Simulation summary

According to DFT-LDA, Y6GeTe3Se2 (space group C2/m) has a density of states within about 0.4 eV of the Fermi level of 0.407 states/eV per atom.